Computed values

[r²SCAN+rVV10, for the best-conducting or the mean polarisation] Bi₄AuRh (P2₁/c) (remark: above a zero of ε1 at 0.66 eV that is too damped to count): lowest plasmon energy for the most conductive or the average polarisation = 14.33 eV
[r²SCAN, for the best-conducting or the mean polarisation] SnCu₂La₂ (Cmmm) (remark: above a zero of ε1 at 1.91 eV that is too damped to count): lowest plasmon energy for the most conductive or the average polarisation = 12.14 eV
[r²SCAN, for the best-conducting or the mean polarisation] Pd2Al13 (I4/m): lowest plasmon energy for the most conductive or the average polarisation = 16.08 eV
[PBEsol, for the best-conducting or the mean polarisation] Re₄PrSi₂ (Cmmm), wavelength: 633, thickness: 10 (remark: above a zero of ε1 at 1.16 eV that is too damped to count): lowest plasmon energy for the most conductive or the average polarisation = 18.26 eV
[r²SCAN, for the best-conducting or the mean polarisation] A15 AuTi₃ (remark: above a zero of ε1 at 0.45 eV that is too damped to count): lowest plasmon energy for the most conductive or the average polarisation = 13.78 eV
[r²SCAN, for the best-conducting or the mean polarisation] α-Zr₅Si₄ (remark: above a zero of ε1 at 1.00 eV that is too damped to count): lowest plasmon energy for the most conductive or the average polarisation = 17.78 eV
[r²SCAN, for the best-conducting or the mean polarisation] ReCr₈ (I4/mmm) (remark: above a zero of ε1 at 0.58 eV that is too damped to count): lowest plasmon energy for the most conductive or the average polarisation = 15.98 eV
[r²SCAN, for the best-conducting or the mean polarisation] InNb₄C₂As (P6̄m2) (remark: above a zero of ε1 at 1.00 eV that is too damped to count): lowest plasmon energy for the most conductive or the average polarisation = 20.78 eV
[r²SCAN, for the best-conducting or the mean polarisation] In2Sb2Te5 (P-3m1) (remark: above a zero of ε1 at 0.72 eV that is too damped to count): lowest plasmon energy for the most conductive or the average polarisation = 15.83 eV
[r²SCAN, for the best-conducting or the mean polarisation] Nb₄GaSe₈ (F4̄3m) (remark: above a zero of ε1 at 0.39 eV that is too damped to count): lowest plasmon energy for the most conductive or the average polarisation = 20.26 eV
[r²SCAN, for the best-conducting or the mean polarisation] GaFe₇ (I4/mmm) (remark: above a zero of ε1 at 2.53 eV that is too damped to count): lowest plasmon energy for the most conductive or the average polarisation = 16.32 eV
[r²SCAN, for the best-conducting or the mean polarisation] MgTh (P4/nmm): lowest plasmon energy for the most conductive or the average polarisation = 12.15 eV
[r²SCAN, for the best-conducting or the mean polarisation] Nb₂CP (P6₃/mmc) (remark: above a zero of ε1 at 1.72 eV that is too damped to count): lowest plasmon energy for the most conductive or the average polarisation = 22.08 eV
[r²SCAN, for the best-conducting or the mean polarisation] W₅Si₃ (I4/mcm) (remark: above a zero of ε1 at 0.58 eV that is too damped to count): lowest plasmon energy for the most conductive or the average polarisation = 23.79 eV
[r²SCAN, for the best-conducting or the mean polarisation] CaCdPb (P-62m) (remark: above a zero of ε1 at 0.34 eV that is too damped to count): lowest plasmon energy for the most conductive or the average polarisation = 10.64 eV
[r²SCAN, for the best-conducting or the mean polarisation] Al₃RuSc₂ (P6₃/mmc) (remark: above a zero of ε1 at 0.33 eV that is too damped to count): lowest plasmon energy for the most conductive or the average polarisation = 16.57 eV
[r²SCAN, for the best-conducting or the mean polarisation] Th₄Ge₃S (I4/mmm) (remark: above a zero of ε1 at 1.01 eV that is too damped to count): lowest plasmon energy for the most conductive or the average polarisation = 14.51 eV
[r²SCAN, for the best-conducting or the mean polarisation] Tc₂WTi (Fm3̄m) (remark: above a zero of ε1 at 0.87 eV that is too damped to count): lowest plasmon energy for the most conductive or the average polarisation = 10.88 eV
[r²SCAN+rVV10, for the best-conducting or the mean polarisation] CoHf6N4 (Cmcm) (remark: above a zero of ε1 at 3.46 eV that is too damped to count): lowest plasmon energy for the most conductive or the average polarisation = 19.01 eV
[r²SCAN, for the best-conducting or the mean polarisation] Cu₆Li₆Na (Immm): lowest plasmon energy for the most conductive or the average polarisation = 8.17 eV
[r²SCAN, for the best-conducting or the mean polarisation] Ru₇Co (P6̄m2): lowest plasmon energy for the most conductive or the average polarisation = 10.29 eV
[r²SCAN+rVV10, for the best-conducting or the mean polarisation] In₄NiMg (P4/mmm): lowest plasmon energy for the most conductive or the average polarisation = 11.76 eV
[r²SCAN+rVV10, for the best-conducting or the mean polarisation] Pd₁₂MgLi₆ (R3̄): lowest plasmon energy for the most conductive or the average polarisation = 7.62 eV
[r²SCAN+rVV10, for the best-conducting or the mean polarisation] RaY2O2 (I4/mmm) (remark: above a zero of ε1 at 0.37 eV that is too damped to count): lowest plasmon energy for the most conductive or the average polarisation = 11.38 eV